DFT results

MgPd7As2Te2 (I4/mmm); r²SCAN; absorption cross section per unit volume of a small sphere in water from 400 to 700 nm 18 μm²/μm³; absorption cross section per unit volume of a small sphere in water from 700 to 1350 nm 3.7 μm²/μm³
Sr3Zn2As4 (C2/m); r2SCAN+rVV10; absorption cross section per unit volume of a small sphere in water from 400 to 700 nm 4.9 μm²/μm³; absorption cross section per unit volume of a small sphere in water from 700 to 1350 nm 1.1 μm²/μm³
ZrNbB3 (Cmcm); r²SCAN; absorption cross section per unit volume of a small sphere in water from 400 to 700 nm 13 μm²/μm³; absorption cross section per unit volume of a small sphere in water from 700 to 1350 nm 5.0 μm²/μm³
Y4SnC2S (P-6m2); r²SCAN; absorption cross section per unit volume of a small sphere in water from 400 to 700 nm 21 μm²/μm³; absorption cross section per unit volume of a small sphere in water from 700 to 1350 nm 5.4 μm²/μm³
Ni2Te (P-3m1); r2SCAN+rVV10; absorption cross section per unit volume of a small sphere in water from 400 to 700 nm 20 μm²/μm³; absorption cross section per unit volume of a small sphere in water from 700 to 1350 nm 5.4 μm²/μm³
La6GeSb2Se3 (C2/m); r2SCAN+rVV10; absorption cross section per unit volume of a small sphere in water from 400 to 700 nm 12 μm²/μm³; absorption cross section per unit volume of a small sphere in water from 700 to 1350 nm 9.0 μm²/μm³
MgAg3 (I4/mmm); r²SCAN; absorption cross section per unit volume of a small sphere in water from 400 to 700 nm 31 μm²/μm³; absorption cross section per unit volume of a small sphere in water from 700 to 1350 nm 0.56 μm²/μm³
ScZrAl2 (Pmmm); r²SCAN; absorption cross section per unit volume of a small sphere in water from 400 to 700 nm 16 μm²/μm³; absorption cross section per unit volume of a small sphere in water from 700 to 1350 nm 6.3 μm²/μm³
Au8AlGe2 (Immm); r²SCAN; absorption cross section per unit volume of a small sphere in water from 400 to 700 nm 15 μm²/μm³; absorption cross section per unit volume of a small sphere in water from 700 to 1350 nm 3.0 μm²/μm³
Zr3RuIr2 (Cmmm); r²SCAN; absorption cross section per unit volume of a small sphere in water from 400 to 700 nm 12 μm²/μm³; absorption cross section per unit volume of a small sphere in water from 700 to 1350 nm 6.0 μm²/μm³
Pa2CoC2 (I4/mmm); r²SCAN; absorption cross section per unit volume of a small sphere in water from 400 to 700 nm 11 μm²/μm³; absorption cross section per unit volume of a small sphere in water from 700 to 1350 nm 4.8 μm²/μm³
Zr2SbP (P63/mmc); r²SCAN; absorption cross section per unit volume of a small sphere in water from 400 to 700 nm 12 μm²/μm³; absorption cross section per unit volume of a small sphere in water from 700 to 1350 nm 5.9 μm²/μm³